monoclinic HfO2 [P21/c], Lu at the Hf position complexed with Y at the Hf position, charge 0, atom: Y with 7 O at 2.16 to 3.02 Å, part of the defect by PBEsol ΔSCF on r²SCAN geometries (remark: such values missed their lab check, which had only other elements) → Y 3d core-level binding energy shift relative to substitutional Y on the Hf site in charge state -1 0.51 eV
reaction Rh(hfac)(CO)2* → Rh(CO)2* + hfac* on Rh(111) precovered with 2.5 CH3 per nm², 1.57 nm² cell, hfac: hexafluoroacetylacetonate by r²SCAN+rVV10//rev-vdW-DF2 (remark: the same calculation in rev-vdW-DF2 missed its lab check on clean surfaces' barriers; the barrier may be too high, as the path starts above the reactants' lowest state; the search may have missed a lower arrangement of the layer; the slab's lower magnetic state isn't used) → transition-state energy relative to the adsorbed reactant 1.12 eV, transition-state level on the energy profile, with the gas-phase reactant as zero -3.15 eV, ΔE_TS relative to the clean surface (gas-phase reference for both) 0.22 eV
4H-SiC [P63mc], Se at the C position, 4H phase, q = +2, C lattice site with 4 C–Si distances of 1.89 Å by r²SCAN (remark: such values missed their lab check; the frozen core may make Si's shifts 10 to 20% too large) → Si 2p core-electron binding energy shift ΔCEBE referenced to defect-free bulk (initial-state model, mean of 3 atoms at a distance of 2.2 Å from the defect centre) 1.29 eV, initial-state Si 2p core-level binding energy shift relative to the pristine crystal for an atom 2.3 Å from the defect center 1.37 eV, initial-state Si 2p core-level binding energy shift relative to the pristine crystal for an atom 3.2 Å from the defect center 1.00 eV
pristine β-Ga2O3(010), I atom (bonded to 2 Ga of the surface) of reacted SiH2I2 (split into SiH2 (on O) and 2 × I (on Ga)), 0.73 nm⁻² coverage by PBEsol ΔSCF on r²SCAN+rVV10 geometries (remark: its lab check passed, but had no case like this; the surface is metastable, as it has a lower form; other products may be lower) → I 3d5/2 binding energy (referenced to the vacuum level of the adsorbate-free surface, calibrated to one measured line) 626.16 eV
aqueous conversion of [TiF2(OH)(H2O)3] (octahedral, doublet) to [TiF2(OH)(H2O)2] (trigonal bipyramidal, doublet), balancing H2O in the liquid state by PBE0-D3(BJ)/SMD//B3LYP-D4 with no outer waters (remark: not checked against measurements) → standard Gibbs energy change (ΔG°, 25 °C) 4.0 kJ/mol
InN (space group P63mc) doped with 2.0×10²¹ cm⁻³ O (6.25% of the N sublattice), periodically doped with neutral impurities, r2SCAN cell parameters from before doping, excluding SOC by HSE06 on r²SCAN geometries (remark: this method missed its lab check) → Drude effective mass in the c direction of the dopant-free host with the same number of electrons in rigid bands 0.496 mₑ, optical mass tensor component normal to c for undoped host bands rigidly filled to the same electron density 0.536 mₑ
amorphous InGaZnO_x (In/Ga/Zn molar ratio 1/3/2), In atom (bonded to 5 O; 3.89 Å from the defect) at an O vacancy (charge 0; the missing O was bonded to 1 In, 1 Ga and 2 Zn; nearest metals In at 1.5 Å, Zn at 1.8 Å, Ga at 2.0 Å, Zn at 2.5 Å and Ga at 3.6 Å) by r²SCAN (remark: such values missed their lab check, which had only other elements; a learned potential made the glass) → ¹¹⁵In C_Q 222 MHz, asymmetry parameter of the nuclear quadrupole interaction 0.43
amorphous InGaZnO_x (In/Ga/Zn molar ratio 1/4/1), Ga atom (bonded to 4 O; 2.25 Å from the defect) at interstitial H (charge +1; as a hydroxyl; nearest metals Ga at 2.2 Å, Zn at 2.4 Å, Ga at 2.7 Å, In at 2.8 Å and In at 2.9 Å) by r²SCAN (remark: such values missed their lab check; a learned potential made the glass) → ⁷¹Ga quadrupolar coupling constant C_Q 12.4 MHz, asymmetry parameter of the nuclear quadrupole interaction 0.86